Computed values

formula & space group & system & functional & result \\
\hline
Ba2CaWO6 & I4/m & -4.5% biaxial strain in the (110) plane & r2SCAN & strain energy 60.30 meV/atom; average in-plane stress (σ$_{xx}$ + σ$_{yy}$)/2 (tensile > 0) -15.42 GPa \\
tetragonal Zr$_2$HfSr$_3$O$_9$ & P4/mmm, no. 123 & +1% uniaxial strain along [001] & PBEsol & strain energy 1.254 meV/atom; uniaxial stress (tension positive) 3.096 GPa \\
Pt4GeSi3 & Pm & -2.4% uniaxial strain along [100] & PET-OMat-S (machine-learned potential) & strain energy 3.023 meV/atom; uniaxial stress (tension positive) -2.567 GPa \\
cubic diamond (C) & - & +2% biaxial strain in the (110) plane & AIREBO (force field) & strain energy 17.95 meV/atom; average in-plane stress (σ$_{xx}$ + σ$_{yy}$)/2 (tensile > 0) 24.21 GPa \\
TiO$_2$(B) & - & -2% uniaxial strain along [010] & PET-OMAD-S (machine-learned potential) & strain energy 3.515 meV/atom; uniaxial stress (tension positive) -4.726 GPa \\
rhombohedral Nb$_2$CN & R$\bar{3}$m, no. 166 & -0.75% biaxial strain in the (10-10) plane & PET-OMat-S (machine-learned potential) & strain energy 2.117 meV/atom; average in-plane stress (σ$_{xx}$ + σ$_{yy}$)/2 (tensile > 0) -4.018 GPa \\
tetragonal HfO$_2$ & P4$_2$/nmc, no. 137 & +3% shear strain between [100] and [001] & AM05 & strain energy 0.707 meV/atom; shear component of the stress tensor 0.674 GPa \\
rhombohedral AlGaSb$_2$ & R3m, no. 160 & +3.38% shear strain between [1-100] and [11-20] & PW91 & strain energy 3.344 meV/atom; shear component of the stress tensor 1.052 GPa \\
monoclinic Ba$_8$NBi$_4$F & C2/m, no. 12 & -0.5% uniaxial strain along [001] & AM05 & strain energy 0.166 meV/atom; uniaxial stress (tension positive) -0.288 GPa \\
R8 Ge & R$\bar{3}$, no. 148 & +2.4% biaxial strain in the (0001) plane & GFN1-xTB (tight binding) & strain energy 9.285 meV/atom; average in-plane stress (σ$_{xx}$ + σ$_{yy}$)/2 (tensile > 0) 2.653 GPa \\
SnGeSeTe & - & 2D form, -0.8% uniaxial strain along a shortest lattice vector & rev-vdW-DF2 & strain energy 0.084 meV/atom; in-plane uniaxial stress (+ tensile, − compressive) -0.291 N/m \\
GeSn5 & P3m1 & -4.5% uniaxial strain along [0001] & GFN1-xTB (tight binding) & strain energy 10.24 meV/atom; uniaxial stress (tension positive) -2.388 GPa \\
orthorhombic SnSiO$_4$ & Cmmm, no. 65 & -2% biaxial strain in the (001) plane & LDA & strain energy 11.46 meV/atom; average in-plane stress (σ$_{xx}$ + σ$_{yy}$)/2 (tensile > 0) -9.730 GPa \\
C15 V$_2$Hf & - & -1% biaxial strain in the (001) plane & SevenNet-0 (machine-learned potential) & strain energy 0.799 meV/atom; average in-plane stress (σ$_{xx}$ + σ$_{yy}$)/2 (tensile > 0) -0.762 GPa \\
CdZn2O3 & I-4m2 & -0.75% biaxial strain in the (001) plane & LDA & strain energy 0.369 meV/atom; average in-plane stress (σ$_{xx}$ + σ$_{yy}$)/2 (tensile > 0) -0.634 GPa \\
monoclinic AlGaO$_3$ & Cm, no. 8 & +1.6% uniaxial strain along [001] & PET-OMat-S+D3(BJ) (machine-learned potential) & strain energy 2.115 meV/atom; uniaxial stress (tension positive) 3.965 GPa \\